{"formula": "tetragonal PbTiO3", "sg": "P4mm", "case": "Hf substituting for Pb, 1 in 8", "xc": "PBEsol", "substitution energy [eV]": -2.6}
{"formula": "Co1 Ni2 Si3 V3", "sg": "P3m1", "case": "Va_Si[0] defect (site 2 of 3), 36-atom cell, from the pure elements", "xc": "PBEsol", "formation energy [eV]": 3.0}
{"formula": "In1 Sb2 Se1", "sg": "P-1", "case": "(100) surface, 8.0 Å film", "xc": "TASK", "electron affinity [eV]": 4.2}
{"formula": "As4 Ga6 N1 Sb1", "sg": "Cm", "case": "Va_As[0] defect (site 4 of 4), 36-atom cell", "xc": "r2SCAN", "mean outward shift of the defect site's first shell of neighbours [Å]": -0.186, "largest shift of a host atom [Å]": 0.570}
{"formula": "Ca1 Mn1 Ru1 Si2", "sg": "I-4m2", "case": "Ge_Si defect, 1 in 10", "xc": "PET-OMat-S (machine-learned potential)", "substitution energy [eV]": 0.3}
{"formula": "LiGeBiTe3", "sg": "P3m1", "case": "(11-20) surface, 4.3 Å film", "xc": "HSE06", "ionization potential [eV]": 5.0}
{"formula": "Al1 Cu1 W1", "sg": "P3112", "case": "(0001) surface, 10.6 Å film", "xc": "r2SCAN", "calculated band gap [eV]": 0.0}
{"formula": "Hf1 N2 O1 Zr1", "sg": "I4mm", "case": "Va_O[0] defect, 25-atom cell", "xc": "r2SCAN", "mean outward shift of the defect site's first shell of neighbours [Å]": -0.070, "largest shift of a host atom [Å]": 0.127}
{"formula": "Ti3TlC", "sg": "Pm-3m", "xc": "r2SCAN", "density of states within about 0.4 eV of the Fermi level [states/eV per atom]": 0.741, "shear modulus (Hill average) [GPa]": 87.65, "Young's modulus (Hill average) [GPa]": 221.8, "elastic constant C11 [GPa]": 296.4, "elastic constant C12 [GPa]": 87.90, "elastic constant C44 [GPa]": 78.03}
{"formula": "C3 Hf1 Ti2", "sg": "I4/mmm", "case": "(110) surface, 13.3 Å film", "xc": "PBEsol", "surface energy [J/m²]": 1.8}
{"formula": "V", "sg": "Im-3m", "xc": "AM05", "density of states within about 0.4 eV of the Fermi level [states/eV per atom]": 1.637}
{"formula": "Ag6 Pt2 Ta1", "sg": "Immm", "xc": "PET-OMAD-S (machine-learned potential)", "bulk modulus [GPa]": 145}